Sr2CoAuP (space group P4/mmm) by DFT-LDA => calculated energy band gap 0.00 eV
Mo2TiNb2 (space group I4/mmm) by LAK => calculated energy band gap 0.00 eV
SnY2CaN (space group P4/mmm) by HSE06 hybrid DFT => calculated energy band gap 0.00 eV
HgCu2SiSe3S (space group Cm) by evGW0@r2SCAN => calculated energy band gap 0.73 eV